DFT results

r²SCAN+D3(BJ) predicts that Sn2MoTaS8 [No. 25] has a lattice parameter a of 3.422 Å, a unit-cell edge length b of 12.04 Å, a unit cell dimension c of 6.160 Å, a ρ of 5.044 g/cc, an average nearest-neighbor distance of 2.472 Å and a shortest bond length from Ta to its first coordination sphere of 2.465 Å. PBEsol+U gives MgNiTi2O6 [R3] (+1% biaxial strain in the (0001) plane) a magnetic moment per atom of 0.20 μB/atom. PET-OMAD-S (machine-learned potential) gives cadmium tin diarsenide (CdSnAs2) [No. 39] an enthalpy of formation of -0.07 eV/atom. Experimentally, CdSnAs2 (I-42d) has a formation enthalpy of -60.7 kJ/mol. B3LYP gives FeCuC2O6 [No. 148] ((0001)-plane biaxial strain: -2.25%, cell clamped out of plane) a theoretical energy gap of 0.82 eV. PET-MAD-S 1.6 (machine-learned potential) predicts that AlInN2 [No. 156] (under biaxial strain of +1% in the (10-10) plane) has an energy relative to the unstrained structure of 2.742 meV per atom and an avg. in-plane stress (+ = tension) of 3.334 GPa. PBEsol predicts that SnGeSSe [Pm] (+2% biaxial strain in the (001) plane) has a mh* (harmonic average over directions) of 0.382 m₀. PBEsol predicts that TiZr3O8 [No. 21] (under biaxial strain of -0.75% in the (100) plane) has an energy relative to the unstrained structure of 0.958 meV per atom and an avg. in-plane stress (+ = tension) of -1.342 GPa. PBEsol predicts that BST 50/50 (BaSrTi2O6) [No. 123] (under biaxial strain of -1% in the (110) plane) has an electron band mass of 0.55 m₀. Stillinger-Weber (force field) predicts that HgCdSTe [No. 156] (under biaxial strain of -1.5% in the (0001) plane) has a V/N of 28.6 A^3/atom. r2SCAN gives WNbSi4 [Cmme] a theoretical energy gap of 0.00 eV. PBEsol predicts that Nb2LiNaO6 [No. 146] (at a pressure of 6 GPa) (remark: without LO-TO splitting) has a top zone-centre optical mode of 916 1/cm. vdW-DF-cx predicts that Al4PAs2Sb [No. 156] (remark: doubtful: it includes the strain energy of another functional's geometry) has an enthalpy of formation of -0.37 eV/atom. PET-MAD-S 1.6 (machine-learned potential) gives AgPS2 [No. 148] a bulk modulus of 33 GPa. PBE predicts that SnAgAu2 [No. 187] has a ρ of 12.84 g/cc, an average nearest-neighbor distance of 2.939 Å, a lattice parameter a of 3.120 Å, a unit cell dimension c of 9.523 Å and an average nearest-neighbor distance at the 12-coordinate Sn site of 3.100 Å. MACE-MPA-0 (machine-learned potential) gives NiRuNb2Si2 [No. 166] a C44 of 51.80 GPa, a Poisson's ratio νH in the Hill approximation of 0.358, a longitudinal sound speed in the polycrystalline material of 5.164 km/s, an isotropic aggregate VS of 2.428 km/s and an elastic-constant Debye temperature TD of 323.1 K. PBEsol predicts that Ga2InSc3N6 [No. 15] has an energy relative to the ordered C2 structure of -7.276 meV per atom.